Q: What does B2GP-PLYP-D3(BJ)//ωB97X-D3(BJ) give for the gas-phase dissociative ionization e⁻ + MoO2EtCl → Mo(O)EtCl + O⁺ + 2 e⁻ (remark: not checked against measurements; a ground state's spin is unsure)?
A: The minimum energy thermochemically required for the reaction at 0 K is 20.37 eV.

Task: estimate the B2GP-PLYP-D3(BJ)//ωB97X-D3(BJ) result for e + WO(NH₂)₂ → NH₂ + WO(NH₂)+ + 2e (dissociative ionization, gas phase) (remark: not checked against measurements; a ground state's spin is unsure).
Answer: minimum energy thermochemically required for the reaction at 0 K 12.27 eV

Task: estimate the r2SCAN-D4//ωB97X-D3(BJ) result for the gas-phase dissociative electron attachment e⁻ + hmds → (CH3)2SiNSi(CH3)3⁻ + CH3 (parent molecule: bis(trimethylsilyl)aminyl radical) (remark: not checked against measurements).
Answer: minimum energy thermochemically required for the reaction at 0 K 0.93 eV

Task: estimate the r2SCAN-D4//ωB97X-D3(BJ) result for the gas-phase dissociative electron attachment e⁻ + SbCl2(SMe) → SbCl2⁻ + SMe (remark: not checked against measurements; a ground state's spin is unsure).
Answer: minimum energy thermochemically required for the reaction at 0 K 0.73 eV

Task: estimate the ωB97M-V//ωB97X-D3(BJ) result for the gas-phase dissociative ionization e⁻ + SeCl(NHMe) → SeCl⁺ + NHMe + 2 e⁻ (remark: not checked against measurements).
Answer: minimum energy thermochemically required for the reaction at 0 K 11.79 eV

Q: What does B2GP-PLYP-D3(BJ)//ωB97X-D3(BJ) give for the appearance of O⁺ from gaseous BOF under electron impact (co-products: BF + 2 e⁻) (remark: not checked against measurements)?
A: The minimum energy thermochemically required for the reaction at 0 K is 21.10 eV.

Q: What does ωB97M-V//ωB97X-D3(BJ) give for e + AlH₂(CF₃) → CF₃ + AlH₂+ + 2e (dissociative ionization, gas phase) (remark: not checked against measurements)?
A: The minimum energy thermochemically required for the reaction at 0 K is 10.49 eV.

Q: What does PBE0-D3(BJ)//ωB97X-D3(BJ) give for e + AlCl₂(SH) → SH + AlCl₂+ + 2e (dissociative ionization, gas phase) (remark: not checked against measurements)?
A: The minimum energy thermochemically required for the reaction at 0 K is 11.81 eV.

Task: estimate the r2SCAN-D4//ωB97X-D3(BJ) result for the gas-phase dipolar dissociation e⁻ + BeS → Be⁺ + S⁻ + e⁻ (remark: not checked against measurements).
Answer: minimum energy thermochemically required for the reaction at 0 K 10.25 eV

Q: What does r2SCAN-D4//ωB97X-D3(BJ) give for the gas-phase dissociative electron attachment e⁻ + MoCp2Br → MoCp2⁻ + Br (remark: not checked against measurements)?
A: The minimum energy thermochemically required for the reaction at 0 K is 2.52 eV.

Task: estimate the CCSD(T)//ωB97X-D3(BJ) result for I-atom loss on electron ionization of gaseous AlBr₂I (products: AlBr₂⁺ + I + 2 e⁻) (remark: not checked against measurements).
Answer: minimum energy thermochemically required for the reaction at 0 K 10.92 eV

Q: What does ωB97M-V//ωB97X-D3(BJ) give for the gas-phase dissociative electron attachment e⁻ + GeH(NMe2) → GeH⁻ + NMe2 (remark: not checked against measurements)?
A: The minimum energy thermochemically required for the reaction at 0 K is 2.21 eV.

Task: estimate the B2GP-PLYP-D3(BJ)//ωB97X-D3(BJ) result for the gas-phase dissociative electron attachment e⁻ + MoO2Cl(NEtMe) → MoO2Cl + NEtMe⁻ (remark: not checked against measurements).
Answer: minimum energy thermochemically required for the reaction at 0 K 3.33 eV

Q: What does B2GP-PLYP-D3(BJ)//ωB97X-D3(BJ) give for the gas-phase dissociative ionization e⁻ + NiCp → Ni + Cp⁺ + 2 e⁻ (remark: not checked against measurements)?
A: The minimum energy thermochemically required for the reaction at 0 K is 11.07 eV.

Q: What does B2GP-PLYP-D3(BJ)//ωB97X-D3(BJ) give for the ionizing electron collision that splits a free ReBr molecule to give Br + Re⁺ + 2e (remark: not checked against measurements; a ground state's spin is unsure)?
A: The minimum energy thermochemically required for the reaction at 0 K is 10.35 eV.

Task: estimate the CCSD(T)//ωB97X-D3(BJ) result for dissociative electron attachment to gas-phase RuO₂ yielding RuO⁻ + O (remark: not checked against measurements; some of this molecule's thresholds have a large triples correction).
Answer: minimum energy thermochemically required for the reaction at 0 K 4.08 eV

Q: What does r2SCAN-D4//ωB97X-D3(BJ) give for the electron-induced dipolar dissociation of gaseous HfHCl₂ into Cl⁻ and HfHCl⁺ (remark: not checked against measurements)?
A: The minimum energy thermochemically required for the reaction at 0 K is 9.09 eV.

Q: What does B2GP-PLYP-D3(BJ)//ωB97X-D3(BJ) give for the electron-attachment-induced cleavage of vapor-phase CF₂ClBr into neutral CF₂Cl and the atomic bromine anion (remark: not checked against measurements)?
A: The minimum energy thermochemically required for the reaction at 0 K is -0.58 eV.

Task: estimate the CCSD(T)//ωB97X-D3(BJ) result for the gas-phase dissociative electron attachment e⁻ + Cu(NHMe) → Cu⁻ + NHMe (remark: not checked against measurements).
Answer: minimum energy thermochemically required for the reaction at 0 K 1.09 eV

Task: estimate the r2SCAN-D4//ωB97X-D3(BJ) result for dissociative electron capture by gaseous Ta(OH)₃ to form the Ta(OH)₂⁻ anion and neutral OH (remark: not checked against measurements).
Answer: minimum energy thermochemically required for the reaction at 0 K 4.86 eV

Q: What does B2GP-PLYP-D3(BJ)//ωB97X-D3(BJ) give for the gas-phase dissociative ionization e⁻ + AcOtBu → tBu + OAc⁺ (rearranged) + 2 e⁻ (parent molecule: tert-butyl acetate) (remark: this method's mean absolute error is over its lab check's limit)?
A: The minimum energy thermochemically required for the reaction at 0 K is 11.27 eV.

Q: What does ωB97M-V//ωB97X-D3(BJ) give for the gas-phase dissociative electron attachment e⁻ + CF3COMe → CH3C(O)CF2⁻ + F (parent molecule: 1,1,1-trifluoroacetone) (remark: not checked against measurements)?
A: The minimum energy thermochemically required for the reaction at 0 K is 3.39 eV.

Q: What does B2GP-PLYP-D3(BJ)//ωB97X-D3(BJ) give for the gas-phase dissociative electron attachment e⁻ + NEtMe → NEt + CH3⁻ (parent molecule: ethylmethylaminyl radical) (remark: not checked against measurements)?
A: The minimum energy thermochemically required for the reaction at 0 K is 3.09 eV.

Task: estimate the B2GP-PLYP-D3(BJ)//ωB97X-D3(BJ) result for the gas-phase dissociative ionization e⁻ + SnMe(NMe2)2 → SnMe(NMe2) + NMe2⁺ + 2 e⁻ (remark: not checked against measurements; a ground state's spin is unsure; the ion is taken intact, though it has a lower isomer).
Answer: minimum energy thermochemically required for the reaction at 0 K 9.82 eV

Q: What does CCSD(T)//ωB97X-D3(BJ) give for the gas-phase ion-pair formation e⁻ + NEt2 → NEt⁺ (rearranged) + C2H5⁻ + e⁻ (parent molecule: diethylaminyl radical) (remark: not checked against measurements)?
A: The minimum energy thermochemically required for the reaction at 0 K is 10.30 eV.

Q: What does r2SCAN-D4//ωB97X-D3(BJ) give for the electron-induced dipolar dissociation of gaseous NiOBr into Br⁻ and NiO⁺ (remark: not checked against measurements)?
A: The minimum energy thermochemically required for the reaction at 0 K is 9.17 eV.

Q: What does r2SCAN-D4//ωB97X-D3(BJ) give for F-atom loss on electron ionization of gaseous C₂F₃Br (products: CF₂CBr⁺ + F + 2 e⁻) (parent molecule: bromotrifluoroethylene) (remark: a ground state's spin is unsure)?
A: The minimum energy thermochemically required for the reaction at 0 K is 14.16 eV.

Task: estimate the B2GP-PLYP-D3(BJ)//ωB97X-D3(BJ) result for the gas-phase dissociative electron attachment e⁻ + dioxane → C4H7O2⁻ (SMILES [CH]1COCCO1) + H (parent molecule: 1,4-dioxane) (remark: not checked against measurements).
Answer: minimum energy thermochemically required for the reaction at 0 K 3.76 eV

Q: What does r2SCAN-D4//ωB97X-D3(BJ) give for the gas-phase dissociative ionization e⁻ + Ir(thd)(CO) → Ir(thd)⁺ + CO + 2 e⁻ (thd: 2,2,6,6-tetramethyl-3,5-heptanedionato) (remark: not checked against measurements)?
A: The minimum energy thermochemically required for the reaction at 0 K is 10.11 eV.

Task: estimate the PBE0-D3(BJ)//ωB97X-D3(BJ) result for Cl-atom loss on electron ionization of gaseous ZrClI (products: ZrI⁺ + Cl + 2 e⁻) (remark: not checked against measurements).
Answer: minimum energy thermochemically required for the reaction at 0 K 11.73 eV

Task: estimate the r2SCAN-D4//ωB97X-D3(BJ) result for the gas-phase dissociative electron attachment e⁻ + PGMEA → CH3OCH2C(CH3)OC(O)CH3 + H⁻ (parent molecule: 1-methoxy-2-propyl acetate) (remark: not checked against measurements).
Answer: minimum energy thermochemically required for the reaction at 0 K 3.22 eV

Task: estimate the PBE0-D3(BJ)//ωB97X-D3(BJ) result for the gas-phase dissociative electron attachment e⁻ + GeMe2(OMe)2 → GeMe(OMe)2 + CH3⁻ (remark: not checked against measurements).
Answer: minimum energy thermochemically required for the reaction at 0 K 3.41 eV